PBEsol on HSE06 geometries run on gallium mononitride (GaN), F_N–Mg_Ga pair, charge 0, spin 1/2, about C1 symmetry, nucleus: Ga with 4 N at 1.94 to 1.95 Å, 3.14 Å from the atom with the most spin (remark: this charge is never the stable one; the isotropic part lacks core polarization) finished: A_iso(⁶⁹Ga) = 84.4 MHz, b(⁶⁹Ga) (axial hf term, A∥ = a + 2b) = 3.18 MHz